DFT results

formula  symmetry  case  theory  remark  result  measured
La3PdGe3  Imm2  -  BEEF-vdW  -  electronic density of states near the Fermi level (within about 0.2 eV) 0.834 states/eV per atom  -
Sn<sub>3</sub>CuAg<sub>11</sub>Sb  Pmm2  V<sub>Ag</sub> (q = 0) (site 2 of 6), supercell of 32 atoms  HSE06  -  electronic density of states near the Fermi level (within about 0.4 eV) 0.237 states/eV per atom  -
GaCoMn  I4mm  (110) slab, 8.3 Å thick  PBEsol  -  surface energy γ 1.50 J/m2  -
LaV2Si2C  P4/mmm  -  r2SCAN  -  electronic density of states near the Fermi level (within about 0.4 eV) 0.611 states/eV per atom  -
Cu2O10P2U  C2/m  V(O)^{×} center (site 1 of 4), 30-atom cell  PBEsol  -  largest displacement magnitude among host-lattice atoms 1.158 Å  -
NbFeSr<sub>2</sub>O<sub>6</sub>  P2<sub>1</sub>/c  (010) slab, 8.3 Å thick  PBEsol  not the ground state; doubtful  E<sub>vac</sub> − E<sub>VBM</sub> 4.15 eV  -
In<sub>3</sub>NP<sub>2</sub>  Imm2  Si<sub>P</sub>, on 1 of 10 sublattice sites  HSE06  -  calculated E<sub>LUMO</sub> − E<sub>HOMO</sub> 0.000 eV  -
GeBiTe<sub>3</sub>  P-31m  Sb<sub>Bi</sub>, on 1 of 6 sublattice sites  r²SCAN+D3(BJ)  -  substitution energy 0.44 eV  -
InBa<sub>3</sub>S<sub>4</sub>Cl  I4/mcm  -  HSE06  -  calculated largest gap near E<sub>F</sub> 3.899 eV; calculated E<sub>LUMO</sub> − E<sub>HOMO</sub> 3.899 eV  -
Ga<sub>2</sub>In<sub>4</sub>PAs<sub>5</sub>  Pmm2  Sb<sub>As</sub> (site 3 of 5), on 1 of 10 sublattice sites  HISS  -  calculated largest gap near E<sub>F</sub> 0.988 eV; calculated E<sub>LUMO</sub> − E<sub>HOMO</sub> 0.988 eV  -
TiCoNi2Al4  P4/mmm  -  r2SCAN  -  lattice constant a 3.952 Å; c-axis length 6.520 Å  -
GaHg<sub>2</sub>CuTe<sub>4</sub>  I-4  Cu<sub>i</sub> (q = 0), supercell of 32 atoms  HSE06  -  calculated largest gap near E<sub>F</sub> 0.459 eV; calculated E<sub>LUMO</sub> − E<sub>HOMO</sub> 0.000 eV  -
NbHf<sub>2</sub>Se<sub>2</sub>Te<sub>4</sub>  P3m1  V<sub>Se</sub> (q = 0) (site 1 of 2), supercell of 36 atoms  rVV10  -  electronic density of states near the Fermi level (within about 0.4 eV) 0.503 states/eV per atom  -
α-quartz SiO<sub>2</sub>  -  Na<sub>Si</sub>, on 1 of 9 sublattice sites  r²SCAN0  doubtful  calculated largest gap near E<sub>F</sub> 3.658 eV  undoped SiO2 (quartz, P3121): band gap = 9.0 eV (approximate)
Rh<sub>3</sub>LaMg<sub>9</sub>  P-1  Rh<sub>Mg</sub> (q = 0) (next to 8 Mg and 2 Rh), supercell of 26 atoms  PBEsol  -  electronic density of states near the Fermi level (within about 0.4 eV) 0.672 states/eV per atom  -
ordered Hf<sub>0.625</sub>Ti<sub>0.375</sub>C  P1  Ti<sub>Hf</sub> (q = 0) (site 3 of 5), supercell of 48 atoms  r2SCAN  -  electronic density of states near the Fermi level (within about 0.4 eV) 0.139 states/eV per atom  -
RhTaP  P31m  -  r²SCAN+SOC  doubtful: the average over energy may be far from the value at the Fermi level itself, and can even change the other way  electronic density of states near the Fermi level (within about 0.4 eV) 0.482 states/eV per atom  -
MoO2Rb2S2  C2/c  W(Mo), 1 in 4  HSE06  -  calculated largest gap near E<sub>F</sub> 3.292 eV; calculated E<sub>LUMO</sub> − E<sub>HOMO</sub> 3.292 eV  -
FePSe  P2<sub>1</sub>/c  (001) slab, 10.6 Å thick  PET-OMAD-S (machine-learned potential)  -  surface energy γ 0.77 J/m2  -
In<sub>2</sub>PtMg<sub>6</sub>  P31m  Zn<sub>Pt</sub>, on 1 of 6 sublattice sites  optB88-vdW  -  electronic density of states near the Fermi level (within about 0.4 eV) 0.368 states/eV per atom  -
CoCr<sub>3</sub>Te<sub>8</sub>  C2/m  -  rVV10  -  magnetic moment per atom 0.64 μB/atom  -
Al<sub>2</sub>Cu<sub>2</sub>PtIrTi<sub>2</sub>  P-4m2  Pb<sub>Al</sub>, on 1 of 8 sublattice sites  r2SCAN  -  lattice constant a 4.334 Å; c-axis length 6.136 Å; average nearest-neighbor distance at the 8-coordinate dopant site 2.799 Å; relative change in volume per atom 2.192 %  -
ordered LaPt<sub>2</sub>Ga<sub>1.5</sub>Al<sub>0.5</sub>  P-4m2  Pt<sub>La</sub> (q = 0), 30-atom supercell, referenced to the pure elements  PET-MAD-S 1.6 (machine-learned potential)  -  formation enthalpy 3.49 eV  -
In<sub>2</sub>S<sub>2</sub>Se  C2/c  (001) slab, 8.9 Å thick  HSE06  -  surface energy γ -0.03 J/m2  -